Computed values

Formula & Case & Method & Remark & Thermochemical threshold energy at 0 K [eV] \\
\hline
gas-phase ion-pair formation e⁻ + MoCpH(CO) → MoCp(CO)⁺ + H⁻ + e⁻ & - & B2GP-PLYP-D3(BJ)//ωB97X-D3(BJ) & not checked against measurements & 8.67 \\
gas-phase electron-impact dissociative ionization Zn(NiPr2) + e⁻ → Zn⁺ + NiPr2 + 2e⁻ & - & r²SCAN-D4//ωB97X-D3(BJ) & not checked against measurements & 9.98 \\
gas-phase dissociative electron attachment e⁻ + ReO2Me → ReO2⁻ + CH3 & - & PBE0-D3(BJ)//ωB97X-D3(BJ) & not checked against measurements & 0.97 \\
gas-phase DEA reaction SiF3O + e⁻ → SiF3 + O⁻ & - & PBE0-D3(BJ)//ωB97X-D3(BJ) & not checked against measurements & 3.44 \\
the gas-phase dissociative electron attachment e⁻ + EtSH → CH3CHSH⁻ + H & parent molecule: ethanethiol & PBE0-D3(BJ)//ωB97X-D3(BJ) & not checked against measurements & 3.39 \\
gas-phase dissociative ionization e⁻ + RhMeCl → RhMe⁺ + Cl + 2 e⁻ & - & r²SCAN-D4//ωB97X-D3(BJ) & not checked against measurements & 11.45 \\
polar dissociation of an isolated CrS3 molecule by electron impact to isomerized CrS2⁺ and S⁻ & - & CCSD(T)//ωB97X-D3(BJ) & not checked against measurements; some of this molecule's thresholds have a large triples correction & 8.33 \\
the gas-phase dissociative ionization e⁻ + MgH(OEt) → Mg(OEt)⁺ + H + 2 e⁻ & - & CCSD(T)//ωB97X-D3(BJ) & not checked against measurements & 10.26 \\
dissociative electron ionisation of an isolated SiHFClI molecule into SiHFI⁺, atomic chlorine and 2 outgoing electrons & - & r²SCAN-D4//ωB97X-D3(BJ) & not checked against measurements & 12.49 \\
gas-phase dissociative ionization e⁻ + Ta(OEt) → Ta + OEt⁺ (rearranged) + 2 e⁻ & - & B2GP-PLYP-D3(BJ)//ωB97X-D3(BJ) & not checked against measurements; includes a large, rough spin-orbit shift; spin-contaminated; an atom's spin-orbit lowering may be too small & 10.66 \\
dissociative electron capture by gaseous C2H to give CH⁻ and atomic carbon & parent molecule: ethynyl radical & r²SCAN-D4//ωB97X-D3(BJ) & not checked against measurements & 6.25 \\
gas-phase dissociative ionization e⁻ + SnH2(tBu) → SnH2⁺ (as loosely held pieces) + tBu + 2 e⁻ & - & CCSD(T)//ωB97X-D3(BJ) & not checked against measurements & 9.15 \\
the gas-phase dissociative ionization e⁻ + V(NH2) → V + NH2⁺ + 2 e⁻ & - & B2GP-PLYP-D3(BJ)//ωB97X-D3(BJ) & not checked against measurements; a ground state's spin is unsure & 14.32 \\
gas-phase dissociative ionization e⁻ + PtCp(OH) → PtCp + OH⁺ + 2 e⁻ & - & r²SCAN-D4//ωB97X-D3(BJ) & not checked against measurements & 16.78 \\
dissociative ionization of gaseous Al(AsH3) to Al + AsH3⁺ + 2 e⁻ by electron impact & - & B2GP-PLYP-D3(BJ)//ωB97X-D3(BJ) & not checked against measurements & 9.89 \\
the gas-phase ion-pair formation e⁻ + CuCl(CNMe) → Cu(CNMe)⁺ + Cl⁻ + e⁻ & CNMe: methyl isocyanide & ωB97M-V//ωB97X-D3(BJ) & not checked against measurements & 7.02 \\
gas-phase dissociative ionization e⁻ + MoCl4(NEtMe) → MoCl4⁺ + NEtMe + 2 e⁻ & - & ωB97M-V//ωB97X-D3(BJ) & not checked against measurements & 10.68 \\
the gas-phase dissociative electron attachment e⁻ + TiCl3(OAc) → TiCl2(OAc) + Cl⁻ & - & r²SCAN-D4//ωB97X-D3(BJ) & not checked against measurements & 0.08 \\
the gas-phase ion-pair formation e⁻ + WOCl4(OMe2) → WOCl3(OMe2)⁺ + Cl⁻ + e⁻ & - & ωB97M-V//ωB97X-D3(BJ) & not checked against measurements & 6.66 \\
the gas-phase dissociative electron attachment e⁻ + SnH2(SiH3) → SnH(SiH3) + H⁻ & - & PBE0-D3(BJ)//ωB97X-D3(BJ) & not checked against measurements & 1.54 \\
the gas-phase dissociative ionization e⁻ + AuCl(C2H4) → Au(C2H4) + Cl⁺ + 2 e⁻ & - & r²SCAN-D4//ωB97X-D3(BJ) & not checked against measurements & 17.61 \\
dissociative electron capture by gaseous VO(NH2) to give V(NH2)⁻ and atomic oxygen & - & PBE0-D3(BJ)//ωB97X-D3(BJ) & not checked against measurements & 5.53 \\
gas-phase ion-pair formation e⁻ + GeMe3(NC4H8) → GeMe2(NC4H8)⁺ + CH3⁻ + e⁻ & ligand: pyrrolidino & B2GP-PLYP-D3(BJ)//ωB97X-D3(BJ) & not checked against measurements & 8.81 \\
NH2⁻ formation from ZnF(NH2) by gas-phase DEA with loss of neutral ZnF & - & PBE0-D3(BJ)//ωB97X-D3(BJ) & not checked against measurements & 2.85 \\